Computed values

amorphous SiO2 with 4.1 OH per nm², etch step (*O)SiF3 + HF(g) + NH3(g) → *OH + NH3(g) + SiF4(g) (HF breaking the last Si-O back bond, with NH3 as the proton's relay; once the site has reacted with 2 HF), at a site where one Si atom starts bonded to F at 1.57, F at 1.57, F at 1.57, O at 1.59 Å, 1.45 nm² cell
functional: ωB97M-V//r2SCAN+rVV10 with a CCSD(T) cluster correction
remark: r2SCAN+rVV10 missed its lab check on barriers; a higher saddle may lie on the way; a lower path may exist; one patch of a glass that a learned potential made; one site of one small amorphous model; the saddle covers only a later part of the step; the saddle covers only part of the step; the saddle may be that of another motion; the surface is metastable, as it has a lower form
reverse barrier (from the adsorbed products): 0.16 eV

intact Si-O bond near the interface of nitrogen-treated SiO2 on Si(001), 0.9 Å into the amorphous SiO2 from interface 1, total charge 0, reaction: among the atoms of Si-O + H2O, a step that breaks O-H and forms Si-O and O-H
functional: HSE06
remark: one path at one site in one model; a more direct path may be much lower; a higher saddle may be missing; not checked against measurements
reverse barrier: 0.52 eV

H-covered Si(001)-2×1, strained by +3.0% in its plane, reaction BH3(g) + H* → BH2* + H2(g) (exchange with a surface group; the two bonds swap partners) at a surface Si atom, 2.51 nm² cell
functional: ωB97M-V//r2SCAN+rVV10 with a CCSD(T) cluster correction
remark: not checked against measurements; a higher saddle may lie on the way; the saddle covers only a later part of the step; the saddle covers only part of the step
reverse barrier (from the adsorbed products): 0.02 eV